Simulation summary

Compound; System; Functional; Remark; Result
a-Si₂N₂O; one He atom, in the ring of 5 Si, 3 N and 2 O forming one cell's limiting constriction, whose centre lies 1.58 Å from the nearest atom of the undistorted network, shortest contact 1.99 Å for He···O; rev-vdW-DF2 on r2SCAN+rVV10 geometries; "not checked against measurements; a learned potential made the glass"; "barrier to permeation (highest point of the easiest path through the glass, relative to the free gas) 1.60 eV; barrier to diffusion (highest point of the easiest path through the glass, relative to the lowest site) 1.59 eV"
low-density amorphous SiO₂; one Ne atom; rev-vdW-DF2 on r2SCAN+rVV10 geometries; "not checked against measurements; the glass is a bond-switching model; in some cells the barrier is only a lower bound for its path, or a lower path may be missing, or the top is approximate, as no saddle converged"; "barrier to permeation (highest point of the easiest path through the glass, relative to the free gas, median over 5 cells) -0.05 eV; barrier to diffusion (highest point of the easiest path through the glass, relative to the lowest site, median over 5 cells) 0.04 eV"
organosilicate glass (SiCOH) with one methyl group to three Si (modelled as Si30C10O55H30); one HCl molecule, at one cell's bottleneck, centred 1.13 Å from the nearest atom of the undisturbed glass, closest contact H to O 1.73 Å; rev-vdW-DF2 on r2SCAN+rVV10 geometries; "not checked against measurements; the glass is a bond-switching model; the top is approximate, as no saddle converged"; "barrier to permeation (highest point of the easiest path through the glass, relative to the free gas) 0.40 eV; barrier to diffusion (highest point of the easiest path through the glass, relative to the lowest site) 0.82 eV"
borophosphosilicate glass (Si₂₈B₆P₄O₇₅, B:P:Si = 3:2:14); one N2 molecule, at the diffusion bottleneck of one model cell, within a ring of 9 silicon, 2 boron and 11 oxygen atoms, centred 1.99 Å from the nearest atom of the undistorted glass, with a closest contact of 2.56 Å between N and B; r2SCAN+rVV10; "not checked against measurements; the glass is a bond-switching model"; "barrier to permeation (highest point of the easiest path through the glass, relative to the free gas) 0.92 eV; barrier to diffusion (highest point of the easiest path through the glass, relative to the lowest site) 1.20 eV; zero-point correction to the barrier to permeation 0.05 eV"
a-ZrO₂; one Ar atom, closest guest–host pair Ar···O at 2.45 Å, in one cell's bottleneck, bounded by a ring of 5 Zr plus 5 O and centred 1.75 Å from the nearest atom of the glass without the guest; rev-vdW-DF2 on r2SCAN+rVV10 geometries; "not checked against measurements; a learned potential made the glass; bonds of the glass change; a lower path may be missing"; "barrier to permeation (highest point of the easiest path through the glass, relative to the free gas) 5.22 eV; barrier to diffusion (highest point of the easiest path through the glass, relative to the lowest site) 3.78 eV"
OSG network (SiCOH) of composition Si₃₂C₁₆O₄₈H₃₂ whose bridging units are 25% CH₂; one He atom, migration bottleneck in a single cell, within a ring of 8 Si, 2 C and 6 O, nearest atom of the unperturbed glass 1.22 Å from the center, He–H the shortest contact at 2.13 Å; rev-vdW-DF2 on r2SCAN+rVV10 geometries; "not checked against measurements; the glass is a bond-switching model"; "barrier to permeation (highest point of the easiest path through the glass, relative to the free gas) 0.23 eV; barrier to diffusion (highest point of the easiest path through the glass, relative to the lowest site) 0.27 eV"
Si₂₂C₂₂O₃₃H₆₆ model of organosilicate glass (SiCOH) with a methyl-to-silicon ratio of 1; one NH3 molecule, at one supercell's bottleneck, with a closest H–H contact of 2.10 Å and its centre 1.51 Å from the nearest atom of the empty host; rev-vdW-DF2 on r2SCAN+rVV10 geometries; "not checked against measurements; the glass is a bond-switching model; one of the path's saddles is unconfirmed, so the barrier may be too low"; "barrier to permeation (highest point of the easiest path through the glass, relative to the free gas) 0.06 eV; barrier to diffusion (highest point of the easiest path through the glass, relative to the lowest site) 0.40 eV"
H-free amorphous silicon oxycarbide with 9 at.% C (Si₄₂C₁₀O₆₄ model); one CO molecule, closest guest–host pair C···O at 2.55 Å, in one cell's bottleneck, bounded by a ring of 9 Si plus 9 O and centred 2.43 Å from the nearest atom of the glass without the guest; rev-vdW-DF2 on r2SCAN+rVV10 geometries; "not checked against measurements; the glass is a bond-switching model; for the intact gas, which may also react with the glass"; "barrier to permeation (highest point of the easiest path through the glass, relative to the free gas) 0.35 eV; barrier to diffusion (highest point of the easiest path through the glass, relative to the lowest site) 0.65 eV"
amorphous Nb2O5; one H2 molecule, at one cell's bottleneck, in a ring of 5 Nb and 5 O atoms, centred 1.75 Å from the nearest atom of the undisturbed glass, closest contact H to O 2.12 Å; rev-vdW-DF2 on r2SCAN+rVV10 geometries; "not checked against measurements; a learned potential made the glass"; "barrier to permeation (highest point of the easiest path through the glass, relative to the free gas) 1.08 eV; barrier to diffusion (highest point of the easiest path through the glass, relative to the lowest site) 1.19 eV"
a-Si:H with 10 at.% H (H₁₂Si₁₀₈ model); one H2 molecule; r2SCAN+rVV10; "not checked against measurements; a learned potential made the glass; for the intact gas, which may also react with the glass; in some cells the gas only turns or shifts at the saddle, or the barrier is only a lower bound for its path"; "barrier to permeation (highest point of the easiest path through the glass, relative to the free gas, median over 5 cells) 1.41 eV; barrier to permeation with zero-point energy (highest point of the easiest path through the glass, relative to the free gas, median over 5 cells) 1.49 eV; barrier to diffusion (highest point of the easiest path through the glass, relative to the lowest site, median over 5 cells) 1.25 eV; barrier to diffusion with zero-point energy (highest point of the easiest path through the glass, relative to the lowest site, median over 5 cells) 1.27 eV"
a-SiO₂ with OH:Si = 1:6 (Si₃₆O₇₅H₆ cell); one Xe atom; rev-vdW-DF2 on r2SCAN+rVV10 geometries; "not checked against measurements; the glass is a bond-switching model"; "barrier to permeation (highest point of the easiest path through the glass, relative to the free gas, median over 5 cells) 1.85 eV; barrier to diffusion (highest point of the easiest path through the glass, relative to the lowest site, median over 5 cells) 2.22 eV"
F-doped silicon oxide (SiOF) with 7 at.% F (amorphous Si₃₆F₈O₆₈ model); one N2 molecule; r2SCAN+rVV10; "not checked against measurements; the glass is a bond-switching model"; "barrier to permeation (highest point of the easiest path through the glass, relative to the free gas, median over 5 cells) 0.52 eV; barrier to permeation with zero-point energy (highest point of the easiest path through the glass, relative to the free gas, median over 5 cells) 0.56 eV; barrier to diffusion (highest point of the easiest path through the glass, relative to the lowest site, median over 5 cells) 0.78 eV; barrier to diffusion with zero-point energy (highest point of the easiest path through the glass, relative to the lowest site, median over 5 cells) 0.80 eV"
PSG with a 1:8 P:Si atomic ratio (modeled as Si₃₂P₄O₇₄); one NO molecule, in the ring of 7 Si, 2 P and 9 O forming one cell's limiting constriction, whose centre lies 1.5 Å from the nearest atom of the undistorted network, shortest contact 2.16 Å for N···O; PBE0-D3(BJ) on r2SCAN+rVV10 geometries; "not checked against measurements; the glass is a bond-switching model; the search can miss sites where the gas takes an electron or reacts"; "barrier to permeation (highest point of the easiest path through the glass, relative to the free gas) 1.01 eV; barrier to diffusion (highest point of the easiest path through the glass, relative to the lowest site) 1.24 eV"
amorphous SiOCN containing 11 atomic percent hydrogen (modeled as Si₄₀O₄₀N₁₈C₁₀H₁₄); one Cl2 molecule, one cell's bottleneck, 11 Si/1 C/3 N/7 O ring, center 2.12 Å from nearest pristine-glass atom, min. contact 2.46 Å (Cl–H); r2SCAN+rVV10; "not checked against measurements; the glass is a bond-switching model; for the intact gas, which may also react with the glass"; "barrier to permeation (highest point of the easiest path through the glass, relative to the free gas) 0.28 eV; barrier to diffusion (highest point of the easiest path through the glass, relative to the lowest site) 0.94 eV; zero-point correction to the barrier to permeation 0.04 eV"
borosilicate glass with an atomic ratio B:Si = 4:15 (modeled as Si₃₀B₈O₇₂); one Ar atom, closest guest–host pair Ar···O at 2.73 Å, in one cell's bottleneck, bounded by a ring of 8 Si plus 8 O and centred 2.04 Å from the nearest atom of the glass without the guest; r2SCAN on r2SCAN+rVV10 geometries; "not checked against measurements; the glass is a bond-switching model"; "barrier to permeation (highest point of the easiest path through the glass, relative to the free gas) 1.11 eV; barrier to diffusion (highest point of the easiest path through the glass, relative to the lowest site) 1.19 eV"
a-Si₄O₅N₂; one He atom, in the ring of 7 Si, 3 N and 4 O forming one cell's limiting constriction, whose centre lies 2.21 Å from the nearest atom of the undistorted network, shortest contact 2.33 Å for He···O; rev-vdW-DF2 on r2SCAN+rVV10 geometries; "not checked against measurements; a learned potential made the glass"; "barrier to permeation (highest point of the easiest path through the glass, relative to the free gas) 0.25 eV; barrier to diffusion (highest point of the easiest path through the glass, relative to the lowest site) 0.29 eV"
carbon-doped oxide (SiCOH) with two CH3 for every three Si (amorphous Si₂₇C₁₈O₄₅H₅₄ model); one Ne atom; r2SCAN on r2SCAN+rVV10 geometries; "not checked against measurements; the glass is a bond-switching model; in some cells a lower path may be missing, or the top is approximate, as no saddle converged"; "barrier to permeation (highest point of the easiest path through the glass, relative to the free gas, median over 5 cells) 0.10 eV; barrier to diffusion (highest point of the easiest path through the glass, relative to the lowest site, median over 5 cells) 0.16 eV"
hydrogenated amorphous silicon carbonitride (SiCN:H) with 39% H (modelled as Si36N22C28H54); one H2O molecule, at one cell's bottleneck, centred 1.94 Å from the nearest atom of the undisturbed glass, closest contact H to H 1.90 Å; PBE0-D3(BJ) on r2SCAN+rVV10 geometries; "not checked against measurements; the glass is a bond-switching model; for the intact gas, which may also react with the glass"; "barrier to permeation (highest point of the easiest path through the glass, relative to the free gas) 0.01 eV; barrier to diffusion (highest point of the easiest path through the glass, relative to the lowest site) 0.65 eV"
amorphous SiBCN containing 8 atomic percent hydrogen (modeled as Si₂₈B₂₄N₅₄C₈H₁₀); one Ne atom, migration bottleneck in a single cell, within a ring of 8 Si, 3 B and 11 N, nearest atom of the unperturbed glass 1.97 Å from the center, Ne–H the shortest contact at 2.06 Å; PBE0-D3(BJ) on r2SCAN+rVV10 geometries; "not checked against measurements; the glass is a bond-switching model"; "barrier to permeation (highest point of the easiest path through the glass, relative to the free gas) 0.45 eV; barrier to diffusion (highest point of the easiest path through the glass, relative to the lowest site) 0.55 eV"
a-Ga₂O₃; one H2 molecule, closest guest–host pair H···O at 1.94 Å, in one cell's bottleneck, bounded by a ring of 4 Ga plus 4 O and centred 1.56 Å from the nearest atom of the glass without the guest; r2SCAN+rVV10; "not checked against measurements; a learned potential made the glass; for the intact gas, which may also react with the glass"; "barrier to permeation (highest point of the easiest path through the glass, relative to the free gas) 1.84 eV; barrier to diffusion (highest point of the easiest path through the glass, relative to the lowest site) 1.80 eV; zero-point correction to the barrier to permeation 0.18 eV"
amorphous SiCN:H with a hydrogen content of 21 at.% (simulation cell Si₄₆N₃₂C₂₆H₂₈); one Xe atom, migration bottleneck in a single cell, within a ring of 6 Si, 3 C and 3 N, nearest atom of the unperturbed glass 1 Å from the center, Xe–H the shortest contact at 2.07 Å; rev-vdW-DF2 on r2SCAN+rVV10 geometries; "not checked against measurements; the glass is a bond-switching model"; "barrier to permeation (highest point of the easiest path through the glass, relative to the free gas) 7.27 eV; barrier to diffusion (highest point of the easiest path through the glass, relative to the lowest site) 6.93 eV"
a-Zr₂Al₂O₇; one He atom, migration bottleneck of one amorphous cell, 2 Al, 2 Zr and 4 O in the ring, nearest atom of the unperturbed glass 1.59 Å from the centre, shortest contact He···Al = 1.74 Å; rev-vdW-DF2 on r2SCAN+rVV10 geometries; "not checked against measurements; a learned potential made the glass; bonds of the glass change"; "barrier to permeation (highest point of the easiest path through the glass, relative to the free gas) 2.10 eV; barrier to diffusion (highest point of the easiest path through the glass, relative to the lowest site) 1.57 eV"
a-AlN; one Kr atom, bottleneck of one cell, d(center–nearest atom) = 0.85 Å in the unperturbed host, guest–host d_min = 2.60 Å for Kr···N; PBE0-D3(BJ) on r2SCAN+rVV10 geometries; "not checked against measurements; a learned potential made the glass; bonds of the glass change; the gas only turns or shifts at the saddle; a lower path may be missing"; "barrier to permeation (highest point of the easiest path through the glass, relative to the free gas) 8.49 eV; barrier to diffusion (highest point of the easiest path through the glass, relative to the lowest site) 4.19 eV"
hydrogenated a-SiC containing 42 atom % H (Si₄₀C₄₄H₆₀ supercell); one H2 molecule, at one supercell's bottleneck, with a closest H–H contact of 1.68 Å and its centre 1.78 Å from the nearest atom of the empty host; PBE0-D3(BJ) on r2SCAN+rVV10 geometries; "not checked against measurements; the glass is a bond-switching model"; "barrier to permeation (highest point of the easiest path through the glass, relative to the free gas) 0.33 eV; barrier to diffusion (highest point of the easiest path through the glass, relative to the lowest site) 0.44 eV"